formula & space group & case & theory & remark & result & measured \\
\hline
Ag4NiSn & C2/m & - & AM05 & - & heat of formation 0.08 eV per atom & - \\
RbNa2OCl & P4/mbm & - & DFT-PBEsol & - & heat of formation -1.42 eV per atom & - \\
rock salt MgSe & Fm-3m & -3% (001) biaxial strain, out-of-plane dimension fixed & DFT-HSE06 & - & computed min. direct gap 3.922 eV & unstrained MgSe (zinc blende, F-43m): band gap 4.05 eV (300 K) \\
MgTe & F-43m & - & DD-RSH-CAM & - & computed min. direct gap 3.747 eV & band gap 3.4 eV (zincblende, direct, low temperature) \\
GaHf2N & R3m & - & MACE-MPA-0 (machine-learned potential) & - & polycrystalline shear modulus in the Voigt-Reuss-Hill approximation 76.74 GPa; Hill Young's modulus E_H 194.9 GPa; elastic tensor component C11 229.9 GPa; elastic tensor component C12 81.71 GPa; elastic tensor component C13 101.6 GPa; elastic tensor component C33 244.1 GPa & - \\
Ba2Cl2HgO2 & C2/m & - & DFT-r2SCAN & - & computed band gap 4.02 eV & - \\
Pb2S2SeSn & I4/mmm & - & PET-MAD-S 1.6 (machine-learned potential) & - & elastic tensor component C44 13.44 GPa; Poisson's ratio from the Hill-averaged bulk and shear moduli 0.297; polycrystalline longitudinal sound velocity 3.550 km s⁻¹; transverse acoustic velocity v_T in polycrystalline form 1.906 km s⁻¹; Debye temperature derived from elastic moduli 211.4 K & - \\
NbOs3Rh6Ta2 & C2/m & - & PET-OMAD-S (machine-learned potential) & - & mean atomic volume 14.3 A^3/atom & - \\
CoNiZr4 & I422 & - & DFT-HSE06 & - & mean density of states in a window of roughly ±0.2 eV centred on E_F 0.790 states/eV per atom & - \\
BaCuLaS2Se & Cmcm & - & vdW-DF-cx & - & computed band gap 1.29 eV & - \\
Cu2NiO4Si & P2/m & - & MACE-MPA-0 (machine-learned potential) & without LO-TO splitting & ω_max(Γ) 719 cm^-1 & - \\
Mg6S5Se & P-3m1 & - & MACE-MPA-0 (machine-learned potential) & - & frequency of the lowest Γ-point optical mode (negative values denote imaginary frequencies) 63.57 cm^-1 & - \\